{"formula": "MgAs2", "sg": "Cmce", "xc": "r²SCAN", "shear modulus (Hill average) [GPa]": 34.69, "Young's modulus (Hill average) [GPa]": 86.56, "Poisson's ratio (Hill average)": 0.248, "longitudinal speed of sound in a polycrystal [km/s]": 4.818, "transverse speed of sound in a polycrystal [km/s]": 2.790}
{"formula": "Al5As4Bi", "sg": "I-4", "xc": "GFN1-xTB (tight binding)", "shear modulus (Hill average) [GPa]": 21.26, "Young's modulus (Hill average) [GPa]": 56.34, "elastic constant C11 [GPa]": 77.60, "elastic constant C12 [GPa]": 38.89, "elastic constant C13 [GPa]": 44.37, "elastic constant C33 [GPa]": 72.05}
{"formula": "ordered Ge0.5Sn0.5Pb3C3", "sg": "R3m", "xc": "SevenNet-0 (machine-learned potential)", "shear modulus (Hill average) [GPa]": 15.28, "Young's modulus (Hill average) [GPa]": 43.21, "elastic constant C11 [GPa]": 123.8, "elastic constant C12 [GPa]": 68.34, "elastic constant C13 [GPa]": 60.31, "elastic constant C33 [GPa]": 130.9}
{"formula": "rubidium hexafluoridobromate(V) (RbBrF6)", "sg": "R-3m", "xc": "r²SCAN", "shear modulus (Hill average) [GPa]": 7.37, "Young's modulus (Hill average) [GPa]": 19.38, "elastic constant C11 [GPa]": 31.76, "elastic constant C12 [GPa]": 12.22, "elastic constant C13 [GPa]": 8.98}
{"formula": "HgPb4Se5", "sg": "I4/mmm", "xc": "GFN1-xTB (tight binding)", "shear modulus (Hill average) [GPa]": 40.66, "Young's modulus (Hill average) [GPa]": 105.6, "elastic constant C11 [GPa]": 144.5, "elastic constant C12 [GPa]": 108.5, "elastic constant C13 [GPa]": 10.98, "elastic constant C33 [GPa]": 239.5}
{"formula": "MoTi3Se6", "sg": "R-3", "xc": "SevenNet-l3i5 (machine-learned potential)", "shear modulus (Hill average) [GPa]": 38.27, "Young's modulus (Hill average) [GPa]": 96.20, "elastic constant C11 [GPa]": 104.0, "elastic constant C12 [GPa]": 40.59, "elastic constant C13 [GPa]": 47.79, "elastic constant C33 [GPa]": 114.9}
{"formula": "HfSc2SrO6", "sg": "R-3", "xc": "PBEsol", "shear modulus (Hill average) [GPa]": 69.57, "Young's modulus (Hill average) [GPa]": 179.2, "elastic constant C11 [GPa]": 262.0, "elastic constant C12 [GPa]": 110.6, "elastic constant C13 [GPa]": 74.37}
{"formula": "Ag2Au6Mn", "sg": "C2/m", "xc": "PET-OMat-S (machine-learned potential)", "shear modulus (Hill average) [GPa]": 26.29, "Young's modulus (Hill average) [GPa]": 73.43, "Poisson's ratio (Hill average)": 0.396, "longitudinal speed of sound in a polycrystal [km/s]": 3.168, "transverse speed of sound in a polycrystal [km/s]": 1.312, "elastic Debye temperature [K]": 170.1}
{"formula": "InNiCoSb", "sg": "Pmma", "xc": "MACE-MPA-0 (machine-learned potential)", "shear modulus (Hill average) [GPa]": 36.19, "Young's modulus (Hill average) [GPa]": 97.30, "Poisson's ratio (Hill average)": 0.344, "longitudinal speed of sound in a polycrystal [km/s]": 4.253, "transverse speed of sound in a polycrystal [km/s]": 2.074, "elastic Debye temperature [K]": 267.3}
{"formula": "MoNi3Si5", "sg": "P3m1", "xc": "PET-OMat-S (machine-learned potential)", "shear modulus (Hill average) [GPa]": 49.23, "Young's modulus (Hill average) [GPa]": 133.7, "elastic constant C11 [GPa]": 219.5, "elastic constant C12 [GPa]": 129.2, "elastic constant C13 [GPa]": 116.1, "elastic constant C33 [GPa]": 251.4}
{"formula": "ordered In0.25Ga0.5Al0.25P", "sg": "P-42m", "xc": "PET-MAD-S 1.6 (machine-learned potential)", "shear modulus (Hill average) [GPa]": 42.60, "Young's modulus (Hill average) [GPa]": 107.5, "elastic constant C11 [GPa]": 112.4, "elastic constant C12 [GPa]": 55.30, "elastic constant C13 [GPa]": 56.15, "elastic constant C33 [GPa]": 115.3}
{"formula": "Mn3Co4Ga", "sg": "P4/mmm", "xc": "SevenNet-l3i5 (machine-learned potential)", "shear modulus (Hill average) [GPa]": 64.58, "Young's modulus (Hill average) [GPa]": 155.4, "elastic constant C11 [GPa]": 108.1, "elastic constant C12 [GPa]": 56.10, "elastic constant C13 [GPa]": 86.06, "elastic constant C33 [GPa]": 163.0}
{"formula": "Mo3CrAl2C2", "sg": "P3m1", "xc": "SevenNet-0 (machine-learned potential)", "shear modulus (Hill average) [GPa]": 48.87, "Young's modulus (Hill average) [GPa]": 133.4, "elastic constant C11 [GPa]": 235.5, "elastic constant C12 [GPa]": 114.3, "elastic constant C13 [GPa]": 132.3, "elastic constant C33 [GPa]": 264.2}
{"formula": "CaH2Se2", "sg": "P-3m1", "case": "in the unit cell of CaH2S2", "xc": "rVV10", "shear modulus (Hill average) [GPa]": 10.63, "Young's modulus (Hill average) [GPa]": 29.17, "elastic constant C11 [GPa]": 54.09, "elastic constant C12 [GPa]": 35.53, "elastic constant C13 [GPa]": 28.31}
{"formula": "BaNiSi", "sg": "P213", "xc": "PET-OMat-S (machine-learned potential)", "shear modulus (Hill average) [GPa]": 22.27, "Young's modulus (Hill average) [GPa]": 59.35, "elastic constant C11 [GPa]": 88.03, "elastic constant C12 [GPa]": 44.75, "elastic constant C44 [GPa]": 22.69, "Poisson's ratio (Hill average)": 0.333}
{"formula": "CuPd2Hf", "sg": "P4/mmm", "xc": "PET-MAD-S 1.6 (machine-learned potential)", "shear modulus (Hill average) [GPa]": 67.12, "Young's modulus (Hill average) [GPa]": 176.4, "elastic constant C11 [GPa]": 228.0, "elastic constant C12 [GPa]": 122.8, "elastic constant C13 [GPa]": 123.6, "elastic constant C33 [GPa]": 228.9}